reaction WF2(NH2)⁺(g) → WF2(g) + NH2⁺(g)
functional: ωB97M-V//ωB97X-D3(BJ)
remark: not checked against measurements; a ground state's spin is unsure
dissociation energy at 0 K: 6.99 eV

gas-phase dissociation TiCl(NMe2)⁺ → TiCl + NMe2⁺
functional: ωB97M-V//ωB97X-D3(BJ)
remark: not checked against measurements; unsure, as CCSD(T) disagrees; a ground state's spin is unsure; the ion is taken intact, though it has a lower isomer
dissociation energy at 0 K: 5.62 eV

loss of O⁺ from gas-phase GeO(OH)2⁺ leaving neutral Ge(OH)2
functional: ωB97M-V//ωB97X-D3(BJ)
remark: not checked against measurements
dissociation energy at 0 K: 6.96 eV

the gas-phase dissociation MoOBr⁻ → MoBr⁻ + O
functional: ωB97M-V//ωB97X-D3(BJ)
remark: not checked against measurements; a ground state's spin is unsure
dissociation energy at 0 K: 6.31 eV

gas-phase dissociation W(OMe)⁻ → W⁻ + OCH3
functional: ωB97M-V//ωB97X-D3(BJ)
remark: not checked against measurements; includes a large, rough spin-orbit shift
dissociation energy at 0 K: 3.80 eV

gas-phase dissociation S(OH)(OiPr)⁻ (rearranged) → S(OiPr)⁻ + OH
functional: ωB97M-V//ωB97X-D3(BJ)
remark: not checked against measurements
dissociation energy at 0 K: 2.64 eV

gas-phase reaction WH2Cl3⁻ → WH2Cl2 + Cl⁻
functional: ωB97M-V//ωB97X-D3(BJ)
remark: not checked against measurements
dissociation energy at 0 K: 2.28 eV

gas-phase dissociation PCl2(NHtBu)⁺ → PCl2⁺ + NHtBu
functional: ωB97M-V//ωB97X-D3(BJ)
remark: not checked against measurements; the ion is at best metastable
dissociation energy at 0 K: 3.24 eV

gas-phase dissociation MoO2Cl(OiPr)⁻ → MoOCl(OiPr)⁻ + O
functional: ωB97M-V//ωB97X-D3(BJ)
remark: not checked against measurements
dissociation energy at 0 K: 6.49 eV

gas-phase dissociation Ru(cod)(CO)⁺ → Ru(CO)⁺ + cod, cod: 1,5-cyclooctadiene
functional: ωB97M-V//ωB97X-D3(BJ)
remark: not checked against measurements; far from the other functionals
dissociation energy at 0 K: 3.79 eV

gas-phase dissociation InMe(OH2)⁺ → InMe + H2O⁺
functional: ωB97M-V//ωB97X-D3(BJ)
remark: not checked against measurements
dissociation energy at 0 K: 5.91 eV

gas-phase fragmentation [Co(OAc)2]⁺ → [Co(OAc)]⁺ + OAc
functional: ωB97M-V//ωB97X-D3(BJ)
remark: not checked against measurements
dissociation energy at 0 K: 3.34 eV

gas-phase dissociation GeMe2Et⁻ → GeMe2⁻ + C2H5
functional: ωB97M-V//ωB97X-D3(BJ)
remark: not checked against measurements
dissociation energy at 0 K: 2.63 eV

gas-phase dissociation SiCl(OMe)⁻ → SiCl + OCH3⁻
functional: ωB97M-V//ωB97X-D3(BJ)
remark: not checked against measurements
dissociation energy at 0 K: 3.69 eV

gas-phase dissociation GaMe(OAc)⁺ → Ga(OAc) + CH3⁺
functional: ωB97M-V//ωB97X-D3(BJ)
remark: not checked against measurements
dissociation energy at 0 K: 4.43 eV

the gas-phase dissociation Ru(CO)4(N2)⁻ (in loosely held pieces) → Ru(CO)4⁻ + N2
functional: ωB97M-V//ωB97X-D3(BJ)
remark: not checked against measurements
dissociation energy at 0 K: 0.09 eV

gas-phase reaction IrF2⁻ → IrF + F⁻
functional: ωB97M-V//ωB97X-D3(BJ)
remark: not checked against measurements
dissociation energy at 0 K: 4.08 eV

gas-phase dissociation BEt2Cl⁻ → BEt2 + Cl⁻
functional: ωB97M-V//ωB97X-D3(BJ)
remark: not checked against measurements; the ion is at best metastable
dissociation energy at 0 K: 1.43 eV

the gas-phase dissociation PtS2⁻ → PtS⁻ + S
functional: ωB97M-V//ωB97X-D3(BJ)
remark: not checked against measurements; spin-contaminated
dissociation energy at 0 K: 4.29 eV

reaction RuH2(CO)2⁺(g, rearranged) → RuH(CO)2⁺(g) + H(g)
functional: ωB97M-V//ωB97X-D3(BJ)
remark: not checked against measurements
dissociation energy at 0 K: 2.29 eV

gas-phase dissociation GaH2(NMe3)⁺ → GaH2⁺ + NMe3
functional: ωB97M-V//ωB97X-D3(BJ)
remark: not checked against measurements
dissociation energy at 0 K: 2.57 eV

reaction ZrClI⁺(g) → ZrI⁺(g) + Cl(g)
functional: ωB97M-V//ωB97X-D3(BJ)
remark: not checked against measurements
dissociation energy at 0 K: 4.67 eV

loss of Cl⁺ from gas-phase Zn(GeH3)Cl⁺ leaving neutral Zn(GeH3)
functional: ωB97M-V//ωB97X-D3(BJ)
remark: not checked against measurements
dissociation energy at 0 K: 7.79 eV

gas-phase fragmentation of ScI⁺ to I⁺ and neutral Sc
functional: ωB97M-V//ωB97X-D3(BJ)
remark: not checked against measurements; includes a large, rough spin-orbit shift
dissociation energy at 0 K: 6.86 eV

reaction SO2F⁺(g) → SO2⁺(g) + F(g)
functional: ωB97M-V//ωB97X-D3(BJ)
remark: not checked against measurements
dissociation energy at 0 K: 3.52 eV

gas-phase dissociation GeMe3(CF3)⁺ → GeMe2(CF3)⁺ + CH3
functional: ωB97M-V//ωB97X-D3(BJ)
remark: not checked against measurements
dissociation energy at 0 K: 1.25 eV

reaction AgCl(PH3)⁺(g) → AgCl(g) + PH3⁺(g)
functional: ωB97M-V//ωB97X-D3(BJ)
remark: not checked against measurements
dissociation energy at 0 K: 1.76 eV

gas-phase dissociation InMe(nPr)⁻ → In(nPr)⁻ + CH3
functional: ωB97M-V//ωB97X-D3(BJ)
remark: not checked against measurements
dissociation energy at 0 K: 2.26 eV

SiFI2⁻ + Br dissociation channel of isolated SiFBrI2⁻
functional: ωB97M-V//ωB97X-D3(BJ)
remark: not checked against measurements
dissociation energy at 0 K: 2.07 eV

loss of Cl⁺ from gas-phase ZrCl3Br⁺ leaving neutral ZrCl2Br
functional: ωB97M-V//ωB97X-D3(BJ)
remark: not checked against measurements
dissociation energy at 0 K: 7.06 eV

reaction GaH(NH2)2⁺(g) → GaH(NH2)(g) + NH2⁺(g)
functional: ωB97M-V//ωB97X-D3(BJ)
remark: not checked against measurements
dissociation energy at 0 K: 6.06 eV

gas-phase dissociation SiH3CH2SiH2Me⁺ → SiH3CH2SiH2 + CH3⁺, parent molecule: 1,3-disilabutane
functional: ωB97M-V//ωB97X-D3(BJ)
remark: not checked against measurements
dissociation energy at 0 K: 3.97 eV